{"formula": "cubic Ge(111) covered by rhombohedral Al2O3(0001)", "xc": "r²SCAN+rVV10 with HSE06 band edges", "valence band offset Ev(Al2O3) − Ev(Ge) [eV]": -3.42, "conduction band offset Ec(Al2O3) − Ec(Ge) [eV]": 4.10, "experiment": "the interface of Ge with Al2O3: conduction band offset 2.1 eV (Al2O3's edge is the higher, ALD film, internal photoemission)"}
{"formula": "orthorhombic Ba2ZnAs2(010) covered by rhombohedral SrCN2(01-12)", "xc": "r²SCAN+rVV10 with HSE06 band edges", "valence band offset Ev(SrCN2) − Ev(Ba2ZnAs2) [eV]": -2.25, "conduction band offset Ec(SrCN2) − Ec(Ba2ZnAs2) [eV]": 1.04}